Calculated properties

The Ge_{Zr}-Sc_{Zr} associate in monoclinic ZrO2 (charge -1, atom: Ge with 6 O at 1.86 to 2.23 Å, part of the defect) was studied in PBEsol ΔSCF on r²SCAN geometries (remark: such values missed their lab check), where its Ge 2p XPS chemical shift vs. Ge on the Zr site (q = 0) equals -0.15 eV.
A free-standing 0.86 nm thick (010) film of PdSi (palladium silicide) in Pnma, No. 62 (number of atomic layers N = 5) was studied in PBEsol on rescaled r²SCAN geometries (remark: this method missed its lab check on elements' work functions), where its work function equals 4.74 eV.
An O atom (bonded to 3 In and 1 Zn at 1.91 to 2.64 Å) in amorphous In-Zn mixed oxide with a molar In-to-Zn ratio of 2:1 (pristine, quenched model 6) was studied in LAK on r²SCAN geometries (remark: such values missed their lab check; a learned potential made the glass), where its C_Q (e²qQ/h) of ¹⁷O equals 3.34 MHz.
Within r2SCAN, a Zn atom (with a share of the trapped electrons; neighbours O at 2.01, 2.05, 2.06 and 2.29 Å; nearest metal Zn at 2.63 Å; 1.67 Å from the defect) at an O vacancy with one H 2.5 Å away (charge -1; as H on metal; the missing O was bonded to 1 In and 3 Zn; the metals nearest to the vacant site are Zn at 1.5 Å, Zn at 1.7 Å, In at 2.1 Å, Zn at 2.1 Å and Zn at 3.1 Å) in amorphous In-Zn oxide (In:Zn = 1:3) (remark: such values missed their lab check; a learned potential made the glass; it may ionize in a larger cell; metals trap two of the electrons, and in HSE06 such forms are almost never as stable as charge +1) is found to have a ⁶⁷Zn C_Q of -21.5 MHz and an EFG asymmetry parameter η of 0.50.
Within HSE06-D3(BJ)//r²SCAN+rVV10, the etch step (*Ge)(*GeF)2GeF + F(g) → (*GeF)2GeF2 + *Ge• (F• breaking the Ge-Ge back bond) on Ge(110), with one F on each top Ge atom (1.36 nm² cell) (remark: not checked against measurements) is found to have a reaction energy ΔE_r from the isolated reactants to the product of -2.71 eV.
diffusion of the pair of substitutional Mg and a vacancy on Al sites in bulk θ-CuAl2 was studied in RPBE (remark: not checked against measurements), where its barrier to migration equals 0.95 eV.
Within PBEsol on r²SCAN geometries, a Ni_{Sc} center in Sc-Al compound ScAl in Pm-3m, No. 221 (rich limits from the elemental reference phases or the onset of spontaneous vacancy formation, neglecting secondary compound phases) (remark: not checked against measurements; may not be converged with the cell's size) is found to have a heat of solution of bulk nickel at the Sc-rich limit of 0.36 eV and a heat of solution of bulk nickel at the Al-rich limit of -0.57 eV.
The O_{C}-Sn_{C} associate in C in Fd-3m, No. 227 (charge -1, spin 1/2, about C1 symmetry, nucleus: C with 3 C at 1.48 to 1.50 Å and 1 Sn at 2.52 Å, with the most spin) was studied in r²SCAN on HSE06 geometries, where its net spin within the atom's Voronoi cell equals 0.615 electrons.
A Ga atom (bonded to 4 O; 3.12 Å from the defect) at interstitial H (charge -1; as a hydroxyl; nearest metals Ga at 2.5 Å, Ga at 2.6 Å, Ga at 3.1 Å, Ga at 3.1 Å and Ga at 3.2 Å) in amorphous Ga2O3 (a-Ga2O3) was studied in r2SCAN (remark: such values missed their lab check; a learned potential made the glass; metals trap two of the electrons; includes a lasting rearrangement of the glass), where its C_Q (e²qQ/h) of ⁷¹Ga equals -20.1 MHz and its EFG asymmetry parameter η equals 0.12.
the gas-phase dissociative ionization e⁻ + BMe(NMe2)2 → BMe(NMe2) + NMe2⁺ (rearranged) + 2 e⁻ was studied in ωB97M-V//ωB97X-D3(BJ) (remark: not checked against measurements), where its thermochemical reaction threshold ΔE(0 K) equals 10.47 eV.
the elementary step SiI3* → SiI2* + I* at the Co/Si-terminated (110) surface of CoSi2 was studied in harmonic transition-state theory on rev-vdW-DF2 (remark: this method missed its lab check on barriers; an adsorbate has partly split; no saddle, as the path falls straight to the products), where its log10 of the reverse rate coefficient in s⁻¹ per surface site at 300 °C, for unit coverages of the reacting species equals 8.3.
an extra Ir atom in amorphous Ta3N5 (mean over cells' lowest sites) was studied in HSE06 on r²SCAN geometries (remark: not checked against measurements; a learned potential made the glass), where its (3+/1+) defect level above the top of the valence band equals 1.50 eV.